Calculated properties

WRu5(0001) surface (P-62m) by r2SCAN → surface formation energy 2.72 J m⁻²
AgIn5Te8(001) surface (P-42m) by r2SCAN+rVV10 (remark: may be polar) → surface formation energy 0.36 J m⁻²
AgCdInSe3 (Cc), (111) surface by r2SCAN+rVV10 → surface formation energy 0.51 J m⁻²
HfPtZn(210) surface (Pnma) by r2SCAN → surface formation energy 1.55 J m⁻²
ZrNbN2(100) surface (P4/mmm) by r2SCAN+rVV10 → surface formation energy 2.42 J m⁻²
Ti3Ge2 (P4/mbm), (111) surface by r2SCAN → surface formation energy 1.88 J m⁻²
RhSe2Cl7 (P21/c), (011) surface by r2SCAN+rVV10 → surface formation energy 0.12 J m⁻²
chalcopyrite zinc tin diarsenide(101) surface by r2SCAN (remark: may be polar) → surface formation energy 0.80 J m⁻²
Al8Ge (I4/mmm), (301) surface by r2SCAN → surface formation energy 0.84 J m⁻²
stannite-type copper zinc tin sulphide(001) surface by r2SCAN+rVV10 (remark: may be polar) → surface formation energy 1.32 J m⁻²
CaNbO3 (Pnma), (110) surface by r2SCAN+rVV10 → surface formation energy 1.58 J m⁻²
Sr2Mg2Ga15(20-25) surface (R-3m) by r2SCAN (remark: perhaps lowered by a distortion) → surface formation energy 0.55 J m⁻²
LaPd2Au (Pmma), (001) surface by r2SCAN → surface formation energy 1.04 J m⁻²
NaSrCaSi4O10F(010) surface (P-1) by r2SCAN (remark: perhaps lowered by a distortion) → surface formation energy 1.33 J m⁻²
Ge3Te4(01-18) surface (R-3m) by r2SCAN → surface formation energy 0.16 J m⁻²
cubic zirconium(IV) oxide(111) surface by r2SCAN → surface formation energy 1.06 J m⁻²; vs experimental value: ZrO2 (phase not stated): mean surface energy = 0.6 J/m²